{"formula": "monolayer SnO stacked on monolayer In2Se3-oct", "xc": "r2SCAN+rVV10 with HSE06 band edges", "CBM of the top layer relative to the bottom layer [eV]": 3.01}
{"formula": "interface between Cu(001) and LiGaO₂(010) (β-NaFeO2 type)", "xc": "r2SCAN+rVV10", "remark": "this method failed a lab check: a work of adhesion's change between two substrates", "separation work [J/m^2]": 1.35, "work of adhesion (limited to the metal's work of cohesion) [J/m^2]": 1.35, "Young's contact angle [°]": 109}
{"formula": "CaSe(100) [Fm3̄m]/Na₃As(0001) [P6₃/mmc]", "xc": "r2SCAN+rVV10", "ideal work of separation (W_sep) [J/m^2]": 0.506, "minimum interfacial distance [angstrom]": 2.74, "interface dipole potential step ΔV [eV]": 0.914}
{"formula": "Nb₃B₂(110) [P4/mbm]/TiC(100) [Fm3̄m]", "xc": "r2SCAN+rVV10", "ideal work of separation (W_sep) [J/m^2]": 3.66, "minimum interfacial distance [angstrom]": 2.16, "work function of the film minus that of the substrate [eV]": 0.199}
{"formula": "InSb(110) [F4̄3m]/Y₂Ge₂O₇(001) [P4₃2₁2], coincidence cell 3", "xc": "r2SCAN+rVV10", "minimum interfacial distance [angstrom]": 2.25}
{"formula": "CaO(100) [Fm3̄m] contacted by MgAg(100) [Pm3̄m]", "xc": "r2SCAN+rVV10 with HSE06 band edges", "remark": "this method failed a lab check: a barrier's change between two metals on one substrate", "n-type Schottky barrier height [eV]": 0.492, "p-type Schottky barrier height [eV]": 4.82}
{"formula": "AlAs(110) [F4̄3m]/LaOS(111) [Cmce] heterostructure", "xc": "r2SCAN+rVV10 with HSE06 band edges", "VBM of the film relative to the substrate [eV]": -1.10, "CBM of the film relative to the substrate [eV]": -1.63}
{"formula": "InP(110) [F4̄3m]/Ba₂MgWO₆(100) [Fm3̄m] heterostructure, coincidence cell 3", "xc": "r2SCAN+rVV10 with HSE06 band edges", "VBM of the film relative to the substrate [eV]": 2.11, "CBM of the film relative to the substrate [eV]": -0.800}
{"formula": "Ta₂C(0001) [P3̄m1]/InSb(111)A [F4̄3m]", "xc": "r2SCAN+rVV10", "remark": "this method failed a lab check: work of separation", "ideal work of separation (W_sep) [J/m^2]": 3.04}
{"formula": "TiGe₂/CdS(0001)", "xc": "r2SCAN with HSE06 band edges", "remark": "this method failed a lab check: a barrier's change between two contacts on one III–V crystal; this method failed a lab check: a barrier's change between two nitrides or other such compounds on Si or Ge", "n-type Schottky barrier height [eV]": -0.113, "p-type Schottky barrier height [eV]": 2.28}
{"formula": "Hf/Ge(110)", "xc": "r2SCAN with HSE06 band edges", "n-type Schottky barrier height [eV]": 0.470, "p-type Schottky barrier height [eV]": 0.183, "experimental value": "Hf on Ge: Schottky barrier for electrons 0.64 eV (300 K, n-type, highest reported value)"}
{"formula": "Ca₃SnO(110) [Pm3̄m]/Ba₂ZnBi₂(010) [Ibam] heterostructure", "xc": "r2SCAN+rVV10 with HSE06 band edges", "VBM of the film relative to the substrate [eV]": 0.278, "CBM of the film relative to the substrate [eV]": 0.487}
{"formula": "Na", "sg": "Im-3m", "xc": "DFT (r2SCAN)", "theoretical density [g cm⁻³]": 1.01, "energy above the lowest-energy combination of other phases [meV per atom]": -1, "cohesive energy [eV per atom]": 1.08, "electronic DOS g(EF) [per eV per atom]": 0.45, "experimental value": "density 970 kg/m³ (at STP), cohesive energy 25.9 kcal/mol"}
{"formula": "ZnMgS (Zn content 43.75%)–GaP heterointerface (substrate: Zn₀.₄₃₇₅Mg₀.₅₆₂₅S(110))", "xc": "HSE06 with spin–orbit coupling", "VBM of the first layer relative to the second layer [eV]": -1.74, "calculated band gap of the first layer [eV]": 3.94, "calculated band gap of the second layer [eV]": 2.12}
{"formula": "DyCl₃(001) [Cmcm]/ZnGa₂O₄(100) [Fd3̄m]", "xc": "r2SCAN+rVV10", "minimum interfacial distance [angstrom]": 2.15, "interface dipole potential step ΔV [eV]": 0.174}
{"formula": "Ga3W on amorphous HfSiO4", "xc": "DFT (r2SCAN)", "remark": "a learned potential made the glass; this method failed a lab check: effective work function on HfO₂", "effective work function [eV]": 4.27}
{"formula": "ZnSc₂Se₄", "sg": "#227", "xc": "DFT (r2SCAN)", "theoretical density [g cm⁻³]": 4.70, "energy above the lowest-energy combination of other phases [meV per atom]": 14, "cohesive energy [eV per atom]": 4.44}
{"formula": "Ag₂BaSnSe₄(100) [I222]/Si₃Ge(112) [P4̄m2] [diamond structure (110)] heterostructure", "xc": "r2SCAN+rVV10 with HSE06 band edges", "VBM of the film relative to the substrate [eV]": 0.165, "CBM of the film relative to the substrate [eV]": 0.213}
{"formula": "CuAlS₂(110) [I4̄2d]/As₂Te₃(201) [C2/m]", "xc": "r2SCAN+rVV10", "ideal work of separation (W_sep) [J/m^2]": 0.268, "minimum interfacial distance [angstrom]": 2.70, "interface dipole potential step ΔV [eV]": 1.08}
{"formula": "SrTl(111) [Pm3̄m]/Al₅C₃N(0001) [P6₃/mmc]", "xc": "r2SCAN+rVV10", "remark": "this method failed a lab check: work of separation", "ideal work of separation (W_sep) [J/m^2]": 0.880}
{"formula": "La₃YO₆", "sg": "#148", "xc": "DFT (r2SCAN)", "shear modulus [GPa]": 46, "Young's modulus (Y) [GPa]": 122}
{"formula": "P4/mbm V3B2(100) on I-42d CdSnP2(100)", "xc": "r2SCAN+rVV10", "minimum interfacial distance [angstrom]": 1.98, "interface dipole potential step ΔV [eV]": -0.293}
{"formula": "monolayer YOI stacked on monolayer ZrNCl", "xc": "r2SCAN+rVV10 with HSE06 band edges", "remark": "this method failed a lab check: barrier for holes", "VBM of the bottom layer relative to the top layer [eV]": -0.599}
{"formula": "I41md NbAs(103) on I41md TaAs(103)", "xc": "r2SCAN+rVV10", "ideal work of separation (W_sep) [J/m^2]": 2.17, "minimum interfacial distance [angstrom]": 2.65, "work function of the film minus that of the substrate [eV]": 0.0301}